1. BaCuSn3 in I4mm, (100) surface, 9.8 Å film: HSE12 work function 3.7 eV
2. NiIr in No. 141: DFT (LDA) calculated band gap 0.0 eV